lanthanum copper sulfide (LaCuS2) [P2_1/c, No. 14], electrons | r2SCAN+SOC | thermopower at 300 K for a doping level of 1e+18 cm⁻³: -454 μV/K | thermopower at 300 K for a doping level of 1e+19 cm⁻³: -262 μV/K | thermopower at 300 K for a doping level of 1e+20 cm⁻³: -116 μV/K | thermopower at 300 K for a doping level of 1e+21 cm⁻³: -61 μV/K